With harmonic transition-state theory on optB88-vdW//rev-vdW-DF2, we obtain for the reaction H₂* → 2 H* on Al-terminated Al₃Ta(110) precovered with 10.0 C per nm² (1.4 nm² cell) (remark: the same calculation in rev-vdW-DF2 missed its lab check on clean surfaces' barriers; the surface itself rearranges; the layer rearranges into a lower form than its reference; counts from the reactant's rearranged layer; may include a further rebuilding of the surface; a lower path may have been missed) a log₁₀ of the forward rate constant kf (s⁻¹) at 200 °C of 5.8, a log₁₀ of the forward rate constant kf (s⁻¹) at 300 °C of 6.4 and a log₁₀ of the forward rate constant kf (s⁻¹) at 400 °C of 6.9.
Calculations on the surface step cod* + O* → cyclo[CCH₂CH₂CHCHCH₂CH₂CH]* + OH* on Rh(100) (cod: 1,5-cyclooctadiene) with harmonic transition-state theory on r2SCAN+rVV10//rev-vdW-DF2 (remark: the same calculation in rev-vdW-DF2 missed its lab check on barriers) yield a log₁₀(k1/s⁻¹), forward step, per site with θ = 1 for each adsorbed reactant, T = 200 °C of 3.5, a log₁₀(k1/s⁻¹), forward step, per site with θ = 1 for each adsorbed reactant, T = 300 °C of 5.1, a log₁₀(k1/s⁻¹), forward step, per site with θ = 1 for each adsorbed reactant, T = 400 °C of 6.2 and a log10 of the reverse rate coefficient in s⁻¹ per surface site at 300 °C, for unit coverages of the reacting species of 1.1.
With harmonic transition-state theory on RPBE//rev-vdW-DF2, we obtain for the reaction AlCl3* → AlCl2* + Cl* on Al-terminated θ-CuAl2(001) precovered with 3.8 (Cp) per nm² (1.83 nm² cell) (remark: the surface itself rearranges; the layer rearranges into a higher form than its reference, and a lower one may exist; the search may have missed a lower arrangement of the layer; only an estimate, as no saddle converged; may be too fast, as any rise to the separated fragments isn't counted) a log₁₀ of the forward rate constant kf (s⁻¹) at 200 °C of -11.3, a log₁₀ of the forward rate constant kf (s⁻¹) at 300 °C of -7.3 and a log₁₀ of the forward rate constant kf (s⁻¹) at 400 °C of -4.5.
With harmonic transition-state theory on RPBE//rev-vdW-DF2, we obtain for the reaction Al(N(CH3)2)2Br* → Al(N(CH3)2)Br* + N(CH3)2* on Al-terminated D023-ZrAl3(110) a log₁₀ of the forward rate constant kf (s⁻¹) at 200 °C of 7.1, a log₁₀ of the forward rate constant kf (s⁻¹) at 300 °C of 8.2, a log₁₀ of the forward rate constant kf (s⁻¹) at 400 °C of 8.9, a log10 of the reverse rate coefficient in s⁻¹ per surface site at 300 °C, for unit coverages of the reacting species of 2.9 and a reactive sticking coefficient at 300 °C (log10) of -0.1.
With harmonic transition-state theory on optB88-vdW//rev-vdW-DF2, we obtain for the reaction Ru(chd)* → Ru(cyclo[CH2CHCHCHCHCH])* + H* on Ru(10-15) precovered with 13.3 O per nm² (1.35 nm² cell, chd: 1,3-cyclohexadiene) (remark: the same calculation in rev-vdW-DF2 missed its lab check on clean surfaces' barriers; the layer rearranges into a higher form than its reference, and a lower one may exist; the barrier may be too high, as the path starts above the reactants' lowest state; the search may have missed a lower arrangement of the layer; the barrier may be too low, as DFT didn't follow the whole path) a log₁₀ of the forward rate constant kf (s⁻¹) at 200 °C of 4.8, a log₁₀ of the forward rate constant kf (s⁻¹) at 300 °C of 6.3, a log₁₀ of the forward rate constant kf (s⁻¹) at 400 °C of 7.4 and a log10 of the reverse rate coefficient in s⁻¹ per surface site at 300 °C, for unit coverages of the reacting species of 12.2.
Calculations on the reaction Ti(CH3NCH2)(N(CH3)2)Cl2* → Ti(N(CH3)2)Cl2* + CH3NCH2* on Si-terminated C49-TiSi2(021) (axes a < c < b) with harmonic transition-state theory on optB88-vdW//rev-vdW-DF2 (remark: the same calculation in rev-vdW-DF2 missed its lab check on barriers) yield a log₁₀ of the forward rate constant kf (s⁻¹) at 200 °C of 6.2, a log₁₀ of the forward rate constant kf (s⁻¹) at 300 °C of 7.4, a log₁₀ of the forward rate constant kf (s⁻¹) at 400 °C of 8.3 and a log10 of the reverse rate coefficient in s⁻¹ per surface site at 300 °C, for unit coverages of the reacting species of 8.0.
With harmonic transition-state theory on RPBE//rev-vdW-DF2, we obtain for the reaction Si3H8* → SiH3SiH2* + SiH3* on Ni/Si-terminated NiSi(111) precovered with 1.9 (EtCp) per nm² (1.54 nm² cell) (remark: the barrier may be too high, as the path starts above the reactants' lowest state; the saddle has no imaginary mode on a rigid slab; an earlier saddle may be higher; the reactant is unbound in this method, so this means little) a log₁₀ of the forward rate constant kf (s⁻¹) at 200 °C of 5.6, a log₁₀ of the forward rate constant kf (s⁻¹) at 300 °C of 6.7 and a log₁₀ of the forward rate constant kf (s⁻¹) at 400 °C of 7.5.
Calculations on the reaction Ti(CH3)Cp2* → TiCp2* + CH3* on Si/Ti-terminated Ti5Si3(0001) with harmonic transition-state theory on RPBE//rev-vdW-DF2 (remark: the program warned about an electronic state; an adsorbate's ring lies on the surface, and has nearly left its metal) yield a log₁₀ of the forward rate constant kf (s⁻¹) at 200 °C of 7.5, a log₁₀ of the forward rate constant kf (s⁻¹) at 300 °C of 8.6 and a log₁₀ of the forward rate constant kf (s⁻¹) at 400 °C of 9.3.
Calculations on the reaction TaNI3* → TaNI2* + I* on N-terminated ε-TaN(10-11) with harmonic transition-state theory on RPBE//rev-vdW-DF2 (remark: the saddle has no imaginary mode on a rigid slab) yield a log₁₀ of the forward rate constant kf (s⁻¹) at 200 °C of 12.3, a log₁₀ of the forward rate constant kf (s⁻¹) at 300 °C of 12.3, a log₁₀ of the forward rate constant kf (s⁻¹) at 400 °C of 12.3 and a log10 of the reverse rate coefficient in s⁻¹ per surface site at 300 °C, for unit coverages of the reacting species of 7.2.
With harmonic transition-state theory on r2SCAN+rVV10//rev-vdW-DF2, we obtain for the reaction tmm* → CH2C(CH)CH2* + H* on Al/Ru-terminated RuAl(110) (tmm: trimethylenemethane) (remark: the same calculation in rev-vdW-DF2 missed its lab check on barriers; the slab's lower magnetic state isn't used) a log₁₀ of the forward rate constant kf (s⁻¹) at 200 °C of 10.1, a log₁₀ of the forward rate constant kf (s⁻¹) at 300 °C of 10.6, a log₁₀ of the forward rate constant kf (s⁻¹) at 400 °C of 10.9 and a log10 of the reverse rate coefficient in s⁻¹ per surface site at 300 °C, for unit coverages of the reacting species of 7.7.
With harmonic transition-state theory on rev-vdW-DF2, we obtain for the reaction Mo(N(CH3)2)4* → Mo(N(CH3)2)3* + N(CH3)2* on Mo(110) precovered with 11.4 Si per nm² (1.75 nm² cell) (remark: this method missed its lab check on clean surfaces' barriers; includes a transfer of charge that depends on the cell, and is probably overstated; the surface itself rearranges; DFT didn't follow the whole path; may be too fast, as any rise to the separated fragments isn't counted) a log₁₀ of the forward rate constant kf (s⁻¹) at 200 °C of 7.9, a log₁₀ of the forward rate constant kf (s⁻¹) at 300 °C of 8.4 and a log₁₀ of the forward rate constant kf (s⁻¹) at 400 °C of 8.8.
With harmonic transition-state theory on RPBE//rev-vdW-DF2, we obtain for the loss of one O atom from adsorbed CHCCCHCO to the Ir(100) surface, leaving CHCCCHC* and O* a log₁₀ of the forward rate constant kf (s⁻¹) at 200 °C of -0.3, a log₁₀ of the forward rate constant kf (s⁻¹) at 300 °C of 1.9, a log₁₀ of the forward rate constant kf (s⁻¹) at 400 °C of 3.4 and a log10 of the reverse rate coefficient in s⁻¹ per surface site at 300 °C, for unit coverages of the reacting species of 6.9.
Calculations on cleavage of Si₃H₈* into SiH₃SiH₂SiH₂* + H* on a tetragonal MoSi₂(112) slab terminated by Si and pre-covered by 2.4 (CH₃)₃CN per nm² (1.65 nm² cell) with harmonic transition-state theory on rev-vdW-DF2 (remark: this method missed its lab check on clean surfaces' barriers) yield a log₁₀ of the forward rate constant kf (s⁻¹) at 200 °C of 2.0, a log₁₀ of the forward rate constant kf (s⁻¹) at 300 °C of 3.6, a log₁₀ of the forward rate constant kf (s⁻¹) at 400 °C of 4.7, a log10 of the reverse rate coefficient in s⁻¹ per surface site at 300 °C, for unit coverages of the reacting species of -1.8 and a log10 of the reactive sticking coefficient at 300 °C, neglecting site blocking by the layer of -9.7.
With harmonic transition-state theory on r2SCAN+rVV10//rev-vdW-DF2, we obtain for the surface reaction AlCl₂(ads) + NiCl₂(ads) → AlCl₃(ads) + NiCl(ads) on Al-terminated Ni₂Al₃(101̄1) (remark: the same calculation in rev-vdW-DF2 missed its lab check on barriers; the path may rise further; only an estimate, as no saddle converged) a log₁₀(k1/s⁻¹), forward step, per site with θ = 1 for each adsorbed reactant, T = 200 °C of 5.5, a log₁₀(k1/s⁻¹), forward step, per site with θ = 1 for each adsorbed reactant, T = 300 °C of 6.7, a log₁₀(k1/s⁻¹), forward step, per site with θ = 1 for each adsorbed reactant, T = 400 °C of 7.5 and a log10 of the reverse rate coefficient in s⁻¹ per surface site at 300 °C, for unit coverages of the reacting species of 4.1.
With harmonic transition-state theory on rev-vdW-DF2, we obtain for the reaction Ni(CH3CH(CH2)CH3)(tmeda)Cl* → Ni(tmeda)Cl* + CH3CH(CH2)CH3* on Al-terminated NiAl(100) (tmeda: tetramethylethylenediamine) (remark: this method missed its lab check on barriers; no saddle, as the path falls straight to the products; further bonds break past the saddle) a log₁₀ of the forward rate constant kf (s⁻¹) at 200 °C of 9.6, a log₁₀ of the forward rate constant kf (s⁻¹) at 300 °C of 10.0, a log₁₀ of the forward rate constant kf (s⁻¹) at 400 °C of 10.4 and a log10 of the reverse rate coefficient in s⁻¹ per surface site at 300 °C, for unit coverages of the reacting species of -18.3.
Calculations on the reaction CoCp(CO)2* → Co(cyclo[CCHCHCHCH])(CO)2* + H* on Co/Si-terminated CoSi(100) precovered with 20.5 Co per nm² (1.56 nm² cell) with harmonic transition-state theory on rev-vdW-DF2 (remark: this method missed its lab check on clean surfaces' barriers; a pose with a barely broken bond is lower; an adsorbate's ring lies on the surface, and has nearly left its metal; an adsorbed state may be short-lived; it may split as it lands; may be too fast, as any rise to the separated fragments isn't counted) yield a log₁₀ of the forward rate constant kf (s⁻¹) at 200 °C of 8.0, a log₁₀ of the forward rate constant kf (s⁻¹) at 300 °C of 8.7 and a log₁₀ of the forward rate constant kf (s⁻¹) at 400 °C of 9.3.